When tetragonal BeCdHg$_2$Te$_4$ in I$\bar{4}$ is calculated with HSE06, the alloy formation enthalpy from the I$\bar{4}$2m parent compounds BeCd$_3$Te$_4$ and BeHg$_3$Te$_4$ is 1.086 meV per atom.